[rev-vdW-DF2] Sb2Se2Te, sheet, both in-plane lattice constants changed by +3% (remark: doubtful): CBM depth below vacuum = 3.99 eV
[LAK] WMoS4, sheet, on the lattice of WMoSe4: CBM depth below vacuum = 4.68 eV
[DFT (PBE)] CaH4ZnO4, sheet, +1% biaxial strain in its plane: CBM depth below vacuum = 1.54 eV
[r2SCAN meta-GGA] InSe (indium(II) selenide), sheet: CBM depth below vacuum = 4.24 eV
[MS2] Mo3S5Te, sheet (remark: doubtful): CBM depth below vacuum = 5.01 eV
[PW91] MoSe2 (molybdenum(IV) selenide), sheet: CBM depth below vacuum = 3.84 eV
[DFT (PBE)] BiLiCl4, sheet, both in-plane lattice constants changed by -0.75%: CBM depth below vacuum = 4.61 eV
[DFT (PBE)] W2MoS3Se3, sheet, +1.2% uniaxial strain in its plane, at right angles to a shortest lattice vector (remark: doubtful): CBM depth below vacuum = 3.63 eV
[DFT (PBE)] In2Bi2Se3TeS2, sheet (remark: doubtful): CBM depth below vacuum = 4.71 eV
[WC] GeTe (germanium monotelluride), sheet, both in-plane lattice constants changed by +2%: CBM depth below vacuum = 3.49 eV
[DFT-LDA] SnO (stannous oxide), sheet, uniaxially strained in-plane by +1.5%, normal to a shortest lattice vector: CBM depth below vacuum = 2.74 eV
[HSE06@PBE] GeS (germanium(II) sulfide), sheet: CBM depth below vacuum = 3.10 eV
[DFT (PBEsol)] ZrHf4Se10, sheet, both in-plane lattice constants changed by +2.4%: CBM depth below vacuum = 5.03 eV
[DFT (PBE)] VSe2 (vanadium(IV) selenide), sheet, both in-plane lattice constants changed by -1%: CBM depth below vacuum = 5.31 eV
[HSE06@PBE] In6TeS2Se3, sheet, both in-plane lattice constants changed by +2.4% (remark: doubtful): CBM depth below vacuum = 4.52 eV
[DFT (PBE)] SnSe (tin(II) selenide), sheet (remark: doubtful: the cell's symmetry or starting geometry may have kept it from a lower structure): CBM depth below vacuum = 3.61 eV
[LAK] MoTe2, sheet, +1% biaxial strain in its plane: CBM depth below vacuum = 3.94 eV
[r2SCAN meta-GGA] MoWTe4, sheet, both in-plane lattice constants changed by +1.6%: CBM depth below vacuum = 4.05 eV
[DFT (PBE)] WS2 (tungsten disulphide), sheet, both in-plane lattice constants changed by +1%: CBM depth below vacuum = 4.07 eV
[HSE06@PBE] ZrNI (zirconium nitride iodide), sheet: CBM depth below vacuum = 3.82 eV
[RPBE] Sn3SSe5, sheet, both in-plane lattice constants changed by +2% (remark: doubtful): CBM depth below vacuum = 5.10 eV
[PBE0@PBE] GeSb2SeTe3, sheet, +2% uniaxial strain along the shortest lattice vector, other dimensions fixed (remark: doubtful): CBM depth below vacuum = 4.95 eV
[r2SCAN meta-GGA] ZnO (zinc(II) oxide), sheet: CBM depth below vacuum = 3.07 eV
[HSEsol] MoV2WO10, sheet: CBM depth below vacuum = 5.12 eV
[optB88-vdW] Sb2SeTe2, sheet (remark: doubtful): CBM depth below vacuum = 4.98 eV
[r2SCAN meta-GGA] TiZrSeS3O2, sheet, both in-plane lattice constants changed by +4% (remark: doubtful): CBM depth below vacuum = 4.68 eV
[DFT-LDA] SnSb2Te4, sheet, both in-plane lattice constants changed by +3%: CBM depth below vacuum = 4.89 eV
[DFT (PBE)] VBiBr6, sheet, +3% uniaxial strain along the shortest lattice vector, other dimensions fixed: CBM depth below vacuum = 5.76 eV
[DFT (PBE)] GeSe (germanium monoselenide), sheet, both in-plane lattice constants changed by +1% (remark: doubtful): CBM depth below vacuum = 3.29 eV
[BLYP] In4TeSeS2, sheet (remark: doubtful): CBM depth below vacuum = 4.91 eV
[DFT (PBE)] SnGeTe2, sheet (remark: doubtful): CBM depth below vacuum = 3.13 eV
[DFT (PBE)] BiSbSTe2, sheet: CBM depth below vacuum = 4.32 eV